Calculated properties

r2SCAN+rVV10 predicts that Pd2CdTe6 (Pbca, no. 61) has an incompressibility of 64 GPa.